First-principles data

optB88-vdW//r²SCAN+rVV10 gives the reaction Mo(cht)(CO)3 → C10H7MoO3* + H* (by C-H scission; Mo(cht)(CO)3 = tricarbonyl(cycloheptatriene)molybdenum) at a full inhibitor layer of butanal (bound by butanal → C4H7O* + ½ H2; 4.0 per nm²) on bare W(110) (1.48 nm² cell) (remark: not checked against measurements; a product has no bond to the surface, and might desorb) an E(adsorbed products) − E(separated reactants) of -0.22 eV.

RPBE//r²SCAN+rVV10 gives the reaction C4H12NSi* → CH3* + C3H9NSi* at a full inhibitor layer of bis(dimethylamino)dimethylsilane (bound by SiMe2(NMe2)2 → SiC4H12N* + C2H6N*; 1.1 per nm²) on bare TiN(100) (1.78 nm² cell) (remark: r2SCAN+rVV10 missed its lab check on layers' densities and losses; the products may lie far above their lowest places) a reaction energy to the adsorbed products of 1.54 eV.

optB88-vdW//r²SCAN+rVV10 gives the reaction Cu(dmap)2 → Cu(dmap)* + dmap* (Cu(dmap)2 = bis(1-dimethylamino-2-propoxo)copper) on pristine Ru(0001) (simulation cell cross-section 1.57 nm²) (remark: not checked against measurements) an annealed-surface reaction energy, separated reactants to adsorbed products of -4.42 eV.

ωB97M-V//r²SCAN+rVV10 gives the reaction C11H19O2* + H2O → Hthd + OH* at a full inhibitor layer of 2,2,6,6-tetramethyl-3,5-heptanedione (enol) (bound by Hthd + OH* → C11H19O2* + H2O; 1.7 per nm²) on amorphous HfO2 with 6.7 OH per nm² (1.19 nm² cell) (remark: r2SCAN+rVV10 missed its lab check on layers' densities and losses; one patch of a glass that a learned potential made) an E(adsorbed products) − E(separated reactants) of 0.66 eV, a reaction energy from the separated reactants to the separated products of 1.37 eV and a desorption energy of the gaseous by-product of 0.71 eV.

rev-vdW-DF2//r²SCAN+rVV10 predicts that the reaction O-[C10H23Si]* + HfCp(NMe2)3 → O-Hf(C5H5)(NMe2)2* + [C10H23Si]NMe2 (HfCp(NMe2)3 = (cyclopentadienyl)tris(dimethylamido)hafnium) at a full inhibitor layer of (dimethylamino)dimethyl(octyl)silane (bound by SiMe2(nOct)(NMe2) + H* → SiC10H23* + C2H7N; 2.8 per nm²) on amorphous SiO2 surface with an OH density of 4.1 nm⁻² (simulation cell cross-section 1.45 nm²) (remark: not checked against measurements; a spectator ligand has slipped on or left its metal; one patch of a glass that a learned potential made; the slab has a lower form) has an E(adsorbed products) − E(separated reactants) of 2.45 eV.

rev-vdW-DF2//r²SCAN+rVV10 predicts that the reaction [C4H10O3P]* + HfI4 → I* + [C4H10O3P]HfI3* at a full inhibitor layer of butylphosphonic acid (bound by BuPO3H2 → PC4H10O3* + ½ H2; 5.4 per nm²), less one molecule per cell, on pristine Cu(111) (simulation cell cross-section 1.48 nm²) (remark: not checked against measurements; the reference layer relaxed to a lower form) has an E(adsorbed products) − E(separated reactants) of -0.04 eV.

optB88-vdW//r²SCAN+rVV10 predicts that the reaction C4H9S* + H2 → BuSH + H* at a full inhibitor layer of butanethiol (bound by BuSH + OH* → C4H9S* + H2O; 5.7 per nm²) on model of the native oxide film on cobalt, wurtzite CoO(0001) with bridging OH at a surface density of 5.7 nm⁻² (simulation cell cross-section 1.40 nm²) (remark: r2SCAN+rVV10 missed its lab check on layers' densities and losses; the reference surface relaxed to a lower form; the surface rearranged as it relaxed; this method nearly closes the oxide's gap) has a reaction energy from the separated reactants to the separated products of 1.81 eV.

r²SCAN+rVV10 predicts that the reaction Ru(acac)2(CO)2 → Ru(acac)(CO)2* + acac* (opening one of the surface's Si-Si bonds; Ru(acac)2(CO)2 = bis(acetylacetonato)dicarbonylruthenium) on H-terminated Si(100)-(2×1), one H per surface dimer atom (simulation cell cross-section 2.36 nm²) (remark: not checked against measurements; other bonds change too) has an E(adsorbed products) − E(separated reactants) of 0.51 eV.